PBEsol run on single Mo adatom at a triangular-microfacet step edge (B step) on the (0001) face of Re finished: adatom energy at the step bottom relative to the terrace = -0.851 eV
RPBE//rev-vdW-DF2 run on SiH2CH3 adsorbate on the CoSi(100) slab with mixed Co–Si termination and a pre-existing Cl adlayer of 8.5 atoms/nm², 1.17 nm² cell (remark: the same calculation in rev-vdW-DF2 missed its lab check on clean surfaces; the surface itself rearranges; the layer rearranges into a higher form than its reference, and a lower one may exist) finished: formation energy relative to CH4(g), SiH4(g) and H2(g) = 1.68 eV, change in adsorption energy relative to the clean surface (positive = weaker binding) = 1.92 eV
harmonic transition-state theory on rev-vdW-DF2 run on Rh(acac)3* → Rh(acac)2* + acac* on Al-precovered Rh(111) (11.4 Al/nm²), 1.57 nm² cell, acac: acetylacetonate (remark: this method missed its lab check on clean surfaces' barriers; the surface itself rearranges; the layer has a lower arrangement that the search missed; the barrier may be far too high, as the path may not begin at the reactant's lowest pose; the search may have missed a lower arrangement of the layer; the path may rise further; only an estimate, as no saddle converged; may be too fast, as any rise to the separated fragments isn't counted; further bonds break past the saddle) finished: log10(k1/s⁻¹), forward step, T = 200 °C = -17.8, log10(k1/s⁻¹), forward step, T = 300 °C = -11.8, log10(k1/s⁻¹), forward step, T = 400 °C = -7.7
optB88-vdW//rev-vdW-DF2 run on SiBrI3(a) → SiI3(a) + Br(a) on the Si-terminated (110) face of Mo5Si3 (remark: not checked against measurements) finished: reaction energy at infinite separation of the adsorbed species = -0.42 eV
HSE06 run on 4H-SiC, Ti–Be defect pair (TiSi–BeSi), 4H polytype, charge 0, spin 1, on the hexagonal site of Si and the quasi-cubic site of Si, about Cs symmetry, nucleus: Si with 4 C at 1.86 to 1.90 Å, 1.86 Å from the atom with the most spin, mean of 2 alike (remark: the isotropic part lacks core polarization) finished: isotropic part of the ²⁹Si hyperfine tensor = 12.7 MHz, silicon-29 dipolar hyperfine coupling constant (A∥ − A_iso)/2 = 0.21 MHz
r2SCAN+rVV10 run on α-cristobalite SiO2(101) with a single-silanol density of 4.9 nm⁻², reaction O-W(NtBu)2(NMe2)* + H → O-W(NtBu)2(NMeCH2)* + H2 (hydrogen abstraction by a radical; following O-H* + W(NtBu)2(NMe2)2 → O-W(NtBu)2(NMe2)* + HNMe2; the grafted W is bonded to one O of the surface), 1.63 nm² cell (remark: not checked against measurements) finished: reaction energy with reactants and products at infinite separation = -0.66 eV, pre-desorption reaction energy E_rxn (vs. separated reactants) = -0.70 eV, volatile by-product desorption energy = 0.05 eV
r2SCAN+rVV10 run on Si_W+V_S defect complex in free-standing 2H-WS2 single layer (remark: not checked against measurements) finished: binding energy of the complex (> 0 is attractive) for neutral pair from neutral constituents = 1.71 eV
DD-PBE0 on HSE06 geometries run on alpha-Al2O3 (R-3c), Co on Al's site, charge +1, spin 1/2, about C3 symmetry, nucleus: Co with 6 O at 1.86 to 1.90 Å, part of the defect and with the most spin (remark: transition-metal guests' couplings missed their lab check; the orbital term is left out, and may be large) finished: isotropic HFC a_iso for cobalt-59 = -98.3 MHz, ⁵⁹Co dipolar hyperfine term A_dip (A∥ = A_iso + 2A_dip) = 142 MHz
HSE06 run on In4AsP3 (#215), substitutional Br on the P site (BrP), an ordered alloy finished: most positive stable charge = 2 e, minimum stable charge q_min = 0.00 e
G0W0@ωB97X-D3(BJ)//ωB97X-D3(BJ) run on gaseous SeH(vinyl), name: hydrido(vinyl)selenium finished: EB of occupied level 7 (numbered from the HOMO, degenerate levels grouped) = 19.1 eV
binary-encounter-Bethe (BEB) theory on G0W0 levels//ωB97X-D3(BJ) run on gaseous V(NEtMe)4, name: tetrakis(ethylmethylamido)vanadium (remark: not checked against measurements) finished: total ionization cross section at an incident electron energy of 50 eV = 49.8 Å², total ionization cross section at an incident electron energy of 70 eV = 52.5 Å², total ionization cross section at an incident electron energy of 100 eV = 50.9 Å², total ionization cross section at an incident electron energy of 200 eV = 40.3 Å², total ionization cross section at an incident electron energy of 500 eV = 23.6 Å², total ionization cross section at an incident electron energy of 1000 eV = 14.3 Å²
ωB97X-D3(BJ) run on transition state of the gas-phase protolysis Pt(MeCp)(CH3)Cl2 + HCl → Pt(MeCp)Cl3 + CH4, singlet path, step 2 of 2 finished: distance between the H and C atoms that become bonded in the reaction = 1.12 angstrom, Mayer bond order of the H–C bond formed in the reaction = 0.82
DD-r2SCAN run on 2H-AlN, substitutional Pt on the Al site (PtAl), net spin 2 μB at charge -1 and 1 μB at charge -2 (remark: such values missed their lab check) finished: photon energy of vertical emission on electron capture at charge -1, if radiative = 1.70 eV, vertical absorption energy for exciting an electron from the defect at charge -2 to the conduction band = 3.41 eV, vertical PL energy, valence band hole captured by the defect at q = -2 = 3.24 eV, vertical optical ionization energy, hole to the valence band, initial charge state -1 = 4.94 eV
DD-RSH-CAM run on BiSbTe3 (#10), substitutional Sn on the Te site (SnTe), an ordered alloy, on the 2n site with 1 Sb + 2 Bi neighbours at a mean 3.04 Å (remark: a charge may not be stable; a further charge may be stable; this method missed its lab check) finished: most positive stable charge = 2 e
PBEsol ΔSCF on r2SCAN+rVV10 geometries run on β-Si3N4(10-10) slab terminated by 4.5 NH2 and 4.5 NH per square nanometer of surface, C atom (bonded to 3 H and C; one of 2 alike) of intact adsorbed ZnEt2, coverage 0.76 per nm² (remark: not checked against measurements) finished: C 1s XPS binding-energy shift relative to C bonded to 3 H and C in gaseous diethylzinc (DEZ) = -1.78 eV
harmonic transition-state theory on RPBE//rev-vdW-DF2 run on elementary step CH3OH* → CH2OH* + H* on EtCp-covered Ir(211) (1.6 EtCp nm⁻²), 1.82 nm² cell (remark: the barrier may be too high, as the path starts above the reactants' lowest state; any barrier to entering the layer is left out) finished: decadic logarithm of the reactive sticking coefficient at 300 °C in the absence of blocking by the layer = -7.2